Calculated properties

* InAlS3 in Cmc21: r²SCAN+D3(BJ) GH 19.12 GPa, polycrystalline Young's modulus (Hill) 49.43 GPa, Poisson's ratio (Voigt–Reuss–Hill average) 0.292
* Ga₂SiS in I4̄2d, no. 122: HSE06 GH 40.27 GPa, polycrystalline Young's modulus (Hill) 101.9 GPa, elastic stiffness c11 106.5 GPa, elastic stiffness c12 57.54 GPa, elastic stiffness c13 51.91 GPa, elastic stiffness c33 114.3 GPa
* SrPtSbAs in Amm2, no. 38: PET-OMat-S (machine-learned potential) GH 21.42 GPa, polycrystalline Young's modulus (Hill) 58.03 GPa, highest zone-center phonon frequency of the computed cell 179.5 1/cm, Poisson's ratio (Voigt–Reuss–Hill average) 0.354, vL (polycrystal) 3.462 km s⁻¹, transverse wave speed cT in a polycrystalline solid 1.644 km s⁻¹
* Cu2BiO3 in P21/c: r2SCAN GH 23.20 GPa, polycrystalline Young's modulus (Hill) 64.30 GPa, highest zone-center phonon frequency of the computed cell 596.3 1/cm, Poisson's ratio (Voigt–Reuss–Hill average) 0.386, vL (polycrystal) 3.980 km s⁻¹, transverse wave speed cT in a polycrystalline solid 1.715 km s⁻¹
* rutile-type SiO₂: MACE-MPA-0 (machine-learned potential) GH 202.3 GPa, polycrystalline Young's modulus (Hill) 489.5 GPa, elastic stiffness c11 410.3 GPa, elastic stiffness c12 165.8 GPa, elastic stiffness c13 193.1 GPa, elastic stiffness c33 682.5 GPa; vs measured: shear modulus 220 GPa (stishovite, 298 K, Voigt-Reuss-Hill average), Young's modulus 536.16 GPa (stishovite, 298 K, isotropic aggregate average from single-crystal elastic constants), C11 453 GPa (stishovite (rutile structure), 298 K), C12 207 GPa (stishovite, Brillouin scattering), C13 203 GPa (stishovite (rutile structure), 298 K), C33 775 GPa (stishovite, Brillouin scattering)
* HgZnSe2 in I-42d: Stillinger-Weber (force field) GH 22.60 GPa, polycrystalline Young's modulus (Hill) 60.07 GPa, elastic stiffness c11 81.22 GPa, elastic stiffness c12 43.32 GPa, elastic stiffness c13 48.24 GPa, elastic stiffness c33 85.00 GPa
* ordered Ta₀.₅Nb₁.₅TiC₃ in C2/m, no. 12: MACE-MPA-0 (machine-learned potential) GH 198.1 GPa, polycrystalline Young's modulus (Hill) 491.0 GPa, Poisson's ratio (Voigt–Reuss–Hill average) 0.240, vL (polycrystal) 8.544 km s⁻¹, transverse wave speed cT in a polycrystalline solid 5.000 km s⁻¹, θD from the mean sound velocity 743.1 K
* NiRhF6 in P312: r2SCAN GH 43.44 GPa, polycrystalline Young's modulus (Hill) 111.8 GPa, elastic stiffness c11 126.4 GPa, elastic stiffness c12 54.84 GPa, elastic stiffness c13 70.67 GPa, elastic stiffness c33 147.5 GPa
* InGa4AlAs2N4 in P1: PET-MAD-S 1.6 (machine-learned potential) GH 67.59 GPa, polycrystalline Young's modulus (Hill) 172.9 GPa, highest zone-center phonon frequency of the computed cell 697.1 1/cm, enthalpy of mixing ΔH_mix from the P3 end members InGa₄AlN₆ and InGa₄AlAs₆ 159.4 meV/atom, Poisson's ratio (Voigt–Reuss–Hill average) 0.279, vL (polycrystal) 6.141 km s⁻¹
* BeCd₂O₃ in Cmc2₁, no. 36: SevenNet-l3i5 (machine-learned potential) GH 39.20 GPa, polycrystalline Young's modulus (Hill) 106.3 GPa, Poisson's ratio (Voigt–Reuss–Hill average) 0.356, vL (polycrystal) 5.302 km s⁻¹, transverse wave speed cT in a polycrystalline solid 2.509 km s⁻¹, θD from the mean sound velocity 361.9 K
* Y₂Ge₂O₇ in C2/m, no. 12: r2SCAN GH 51.91 GPa, polycrystalline Young's modulus (Hill) 137.9 GPa, Poisson's ratio (Voigt–Reuss–Hill average) 0.328, vL (polycrystal) 6.603 km s⁻¹, transverse wave speed cT in a polycrystalline solid 3.342 km s⁻¹, θD from the mean sound velocity 461.4 K
* MnRu₃ in Pmmn, no. 59: PET-OMat-S (machine-learned potential) GH 151.6 GPa, polycrystalline Young's modulus (Hill) 373.4 GPa, Poisson's ratio (Voigt–Reuss–Hill average) 0.232, vL (polycrystal) 6.192 km s⁻¹, transverse wave speed cT in a polycrystalline solid 3.659 km s⁻¹, θD from the mean sound velocity 511.5 K
* TaW₂Mo₂ in R3̄m, no. 166: EAM (force field) GH 123.4 GPa, polycrystalline Young's modulus (Hill) 320.3 GPa, elastic stiffness c11 430.9 GPa, elastic stiffness c12 183.8 GPa, elastic stiffness c13 180.4 GPa, elastic stiffness c33 427.1 GPa
* cubic perovskite KNbO₃: LDA GH 129.4 GPa, polycrystalline Young's modulus (Hill) 322.0 GPa, elastic stiffness c11 468.4 GPa, elastic stiffness c12 79.91 GPa, elastic stiffness c44 98.10 GPa, Poisson's ratio (Voigt–Reuss–Hill average) 0.244; vs measured: C11 255 GPa (cubic perovskite), C12 80 GPa (cubic, high-temperature cubic phase), C44 90 GPa (cubic, high-temperature cubic phase)
* Ga₂SeSTe in Cc, no. 9: PET-MAD-S 1.6 (machine-learned potential) GH 20.55 GPa, polycrystalline Young's modulus (Hill) 50.05 GPa, highest zone-center phonon frequency of the computed cell 348.9 1/cm, enthalpy of mixing ΔH_mix from the I41md end members Ga₂Se₂Te and Ga₂S₂Te 0.842 meV/atom, Poisson's ratio (Voigt–Reuss–Hill average) 0.218, vL (polycrystal) 3.527 km s⁻¹
* Rb2PdBr3I in Amm2: PET-MAD-S 1.6+D3(BJ) (machine-learned potential) GH 7.95 GPa, polycrystalline Young's modulus (Hill) 19.59 GPa, highest zone-center phonon frequency of the computed cell 243.2 1/cm, Poisson's ratio (Voigt–Reuss–Hill average) 0.233, vL (polycrystal) 2.367 km s⁻¹, transverse wave speed cT in a polycrystalline solid 1.397 km s⁻¹
* PtSnSe in Pca2₁, no. 29: PET-OMat-S (machine-learned potential) GH 49.23 GPa, polycrystalline Young's modulus (Hill) 127.6 GPa, Poisson's ratio (Voigt–Reuss–Hill average) 0.296, vL (polycrystal) 4.093 km s⁻¹, transverse wave speed cT in a polycrystalline solid 2.203 km s⁻¹, θD from the mean sound velocity 263.6 K
* TiNbSi₄ in F222, no. 22: PET-OMAD-S (machine-learned potential) GH 111.8 GPa, polycrystalline Young's modulus (Hill) 268.2 GPa, Poisson's ratio (Voigt–Reuss–Hill average) 0.199, vL (polycrystal) 7.749 km s⁻¹, transverse wave speed cT in a polycrystalline solid 4.748 km s⁻¹, θD from the mean sound velocity 645.6 K
* Mg6InGa5 in C2/m: PET-MAD-S 1.6 (machine-learned potential) GH 20.35 GPa, polycrystalline Young's modulus (Hill) 53.95 GPa, Poisson's ratio (Voigt–Reuss–Hill average) 0.326, vL (polycrystal) 4.234 km s⁻¹, transverse wave speed cT in a polycrystalline solid 2.152 km s⁻¹, θD from the mean sound velocity 268.2 K
* ordered Cd₀.₄Hg₀.₄Zn₀.₂Se₀.₈S₀.₂ in Cm, no. 8: Stillinger-Weber (force field) GH 26.89 GPa, polycrystalline Young's modulus (Hill) 70.00 GPa, highest zone-center phonon frequency of the computed cell 409.4 1/cm, enthalpy of mixing ΔH_mix from the Cm end members Cd₂Hg₂ZnS₅ and Cd₂Hg₂ZnSe₅ 3.236 meV/atom, Poisson's ratio (Voigt–Reuss–Hill average) 0.302, vL (polycrystal) 3.788 km s⁻¹
* Ti₅MoSi₄ in P4/m, no. 83: PET-OMat-S (machine-learned potential) GH 107.9 GPa, polycrystalline Young's modulus (Hill) 262.9 GPa, elastic stiffness c11 316.4 GPa, elastic stiffness c12 92.06 GPa, elastic stiffness c13 92.32 GPa, elastic stiffness c33 228.3 GPa
* Ba₂YInAg₂S₂Se₄ in C2/m, no. 12: MACE-MPA-0 (machine-learned potential) GH 19.90 GPa, polycrystalline Young's modulus (Hill) 50.66 GPa, highest zone-center phonon frequency of the computed cell 232.2 1/cm, Poisson's ratio (Voigt–Reuss–Hill average) 0.273, vL (polycrystal) 3.364 km s⁻¹, transverse wave speed cT in a polycrystalline solid 1.880 km s⁻¹
* ordered Ga₀.₈Al₀.₂As₀.₈Sb₀.₂ in R3m, no. 160: SevenNet-l3i5 (machine-learned potential) GH 27.32 GPa, polycrystalline Young's modulus (Hill) 70.72 GPa, elastic stiffness c11 98.75 GPa, elastic stiffness c12 40.28 GPa, elastic stiffness c13 34.52 GPa, elastic stiffness c33 99.90 GPa
* AgPtAu2Al4 in P21: PET-OMat-S (machine-learned potential) GH 35.28 GPa, polycrystalline Young's modulus (Hill) 95.17 GPa, highest zone-center phonon frequency of the computed cell 332.0 1/cm, Poisson's ratio (Voigt–Reuss–Hill average) 0.349, vL (polycrystal) 3.950 km s⁻¹, transverse wave speed cT in a polycrystalline solid 1.903 km s⁻¹